First-principles data

PBEsol predicts that tetragonal Al4CuRu (space group No. 97) has a formation energy per atom of -0.32 eV atom⁻¹. PBE predicts that the (010) surface of monoclinic Ag2O4SnZn (space group No. 12) (4.8 Å thick layer) has a γ_surf of 0.88 J/m². r²SCAN+D3(BJ) predicts that an atomically thin sheet of monoclinic GeSSe3Sn (space group No. 8) (2 ML) (remark: doubtful) has an electron affinity of 5.71 eV. PBE gives monoclinic MoSi4W (space group No. 12) a minimum nearest-neighbour distance of 2.601 angstrom.